formula; space group; theory; result
intermetallic Ca4Ag5Au2; P2/m; DFT-r2SCAN; "Im ε_inter at ħω = 3 eV 4.4; Im ε_inter at ħω = 5 eV 3.9"
V6SnGe (vanadium tin germanide); Amm2; DFT-r2SCAN; "size of the spin moment per vanadium atom with spin-orbit interaction included 0.82 μB; total spin moment (SOC included) 2.03 μB per formula unit"
Pu2CuSi2; C2/m; DFT-r2SCAN; net magnetic moment μ 2.22 Bohr magnetons per atom
intermetallic CaEuRh2In4; Amm2; DFT-r2SCAN; formation enthalpy -0.64 eV/atom
TiH2Te2; C2/m; r²SCAN+rVV10; "Te 5p orbital occupancy per atom 4.4; band center ε_5p − EF of occupied Te states -2.71 eV"
ZnTcF6 (zinc technetium fluoride); P-31c; DFT-HSE06; calculated band gap 4.39 eV
BaTiIrO6; P312; DFT-r2SCAN; formation enthalpy -2.19 eV/atom
RuCuZn2; Fm-3m; DFT-r2SCAN; "unscreened free-carrier plasma energy ħω_p 5.09 eV; first (lowest) plasmon energy 13.88 eV; plasmonic quality factor −ε1/ε2 at 633 nm 0.20; solar absorptance αs (opaque) 42 %; visible light transmittance of a 10 nm film 32 %; mean interband ε″ (800–2500 nm) 31"